Calculated properties

gaseous AsCl2(OMe) by PBE0-D3(BJ) => As-Cl distance (centre to ligand) 2.192 Å, As-O distance (centre to ligand) 1.743 Å, intrinsic atomic orbital charge on the central As 0.98 e, Bader charge on the central As 1.55 e